Zr2BS in P63/mmc | r2SCAN | magnetization M: 0.00 μ_B/atom